Calculated properties

Crystal & Space group & Method & Mean Rb Bader volume [Å³] & Mean Ga Bader volume [Å³] & Mean Pu Bader volume [Å³] & Mean O Bader volume [Å³] \\
\hline
Rb$_{2}$GaPu$_{3}$O$_{12}$ & C2/m & r2SCAN+U & 30.8 & 6.9 & 13.7 & 16.0 \\